Relaxed structures from a DFT study of the reaction PH3(g) → PH2* + H* (dissociative adsorption; PH2 goes to the Si atom and H to the Ga atom) at the two atoms of one dimer (bare Si and bare Ga) on clean Si(001)-2×1

They can include metastable forms and reference structures, such as a clean host or a free molecule. Learned potentials proposed many of the starting structures, and made any amorphous part.

A slab (GaH35PSi111, net moment 1 μB), relaxed in r2SCAN+rVV10 with the first 64 atoms held:
148
Lattice="15.3748 0 0 0 15.3748 0 0 0 25" pbc="T T F"
H 1.922 0.789 6
H 5.766 0.789 6
H 9.609 0.789 6
H 13.453 0.789 6
H 1.922 3.055 6
H 5.766 3.055 6
H 9.609 3.055 6
H 13.453 3.055 6
H 1.922 4.633 6
H 5.766 4.633 6
H 9.609 4.633 6
H 13.453 4.633 6
H 1.922 6.899 6
H 5.766 6.899 6
H 9.609 6.899 6
H 13.453 6.899 6
H 1.922 8.476 6
H 5.766 8.476 6
H 9.609 8.476 6
H 13.453 8.476 6
H 1.922 10.742 6
H 5.766 10.742 6
H 9.609 10.742 6
H 13.453 10.742 6
H 1.922 12.32 6
H 5.766 12.32 6
H 9.609 12.32 6
H 13.453 12.32 6
H 1.922 14.586 6
H 5.766 14.586 6
H 9.609 14.586 6
H 13.453 14.586 6
Si 1.922 1.922 6.968
Si 5.766 1.922 6.968
Si 9.609 1.922 6.968
Si 13.453 1.922 6.968
Si 1.922 5.766 6.968
Si 5.766 5.766 6.968
Si 9.609 5.766 6.968
Si 13.453 5.766 6.968
Si 1.922 9.609 6.968
Si 5.766 9.609 6.968
Si 9.609 9.609 6.968
Si 13.453 9.609 6.968
Si 1.922 13.453 6.968
Si 5.766 13.453 6.968
Si 9.609 13.453 6.968
Si 13.453 13.453 6.968
Si 0 1.922 8.327
Si 3.844 1.922 8.327
Si 7.687 1.922 8.327
Si 11.531 1.922 8.327
Si 0 5.766 8.327
Si 3.844 5.766 8.327
Si 7.687 5.766 8.327
Si 11.531 5.766 8.327
Si 0 9.609 8.327
Si 3.844 9.609 8.327
Si 7.687 9.609 8.327
Si 11.531 9.609 8.327
Si 0 13.453 8.327
Si 3.844 13.453 8.327
Si 7.687 13.453 8.327
Si 11.531 13.453 8.327
Si 3.883 0.001 9.671
Si 7.648 -0.001 9.674
Si 15.344 0.001 9.683
Si 3.879 3.841 9.69
Si 7.649 3.841 9.694
Si 11.569 3.844 9.678
Si 15.34 3.842 9.678
Si 3.883 7.686 9.672
Si 7.66 7.692 9.69
Si 11.556 7.698 9.703
Si 15.335 7.688 9.69
Si 3.878 11.531 9.689
Si 7.654 11.529 9.694
Si 11.564 11.528 9.682
Si 15.334 11.532 9.67
Si 11.569 15.371 9.685
Si 1.934 0 10.94
Si 9.603 0.014 10.94
Si 9.618 3.86 10.948
Si 1.932 7.686 10.939
Si 1.905 11.53 10.941
Si 1.914 3.844 10.953
Si 9.6 7.702 10.994
Si 9.617 11.512 10.965
Si 5.763 0.005 11.115
Si 13.46 0.008 11.133
Si 13.459 3.849 11.119
Si 5.763 7.673 11.116
Si 13.45 7.684 11.15
Si 5.763 11.525 11.147
Si 13.456 11.529 11.116
Si 5.759 3.838 11.151
Si 1.953 1.918 12.27
Si 9.609 1.926 12.265
Si 1.953 5.769 12.272
Si 9.631 5.765 12.289
Si 1.926 9.608 12.265
Si 1.927 13.452 12.264
Si 9.595 13.453 12.251
Si 9.616 9.64 12.366
Si 5.766 1.902 12.549
Si 13.426 1.932 12.532
Si 13.406 5.75 12.545
Si 5.774 5.767 12.543
Si 5.752 9.585 12.53
Si 13.479 9.624 12.534
Si 5.749 13.468 12.523
Si 13.493 13.452 12.518
Si 11.463 13.466 13.742
Si 3.739 1.812 13.798
Si 7.812 1.825 13.766
Si 0.088 1.943 13.762
Si 11.418 2.066 13.816
Si 11.414 5.622 13.832
Si 0.081 5.745 13.754
Si 3.745 5.871 13.793
Si 7.807 5.859 13.77
Si 3.741 9.495 13.797
Si 11.502 9.614 13.831
Si 0.117 9.731 13.802
Si 0.12 13.329 13.808
Si 3.741 13.557 13.798
Si 7.769 13.563 13.767
Si 7.712 9.391 13.865
Si 10.52 0.061 14.513
Si 1.029 7.723 14.536
Si 2.866 11.525 14.525
Si 8.469 11.473 14.517
Si 1.031 15.336 14.541
Ga 10.503 7.633 14.741
Si 3.146 3.843 14.807
Si 8.561 3.841 14.753
Si 0.837 3.847 14.891
Si 10.762 11.551 14.852
Si 8.301 -0.001 15.232
Si 10.92 3.832 15.322
Si 8.137 7.609 15.349
Si 3.245 7.686 15.258
Si 0.643 11.527 15.273
Si 3.247 15.367 15.261
P 7.534 3.847 16.804
H 6.125 3.9 16.786
H 7.775 2.725 17.62
H 7.859 4.918 17.656
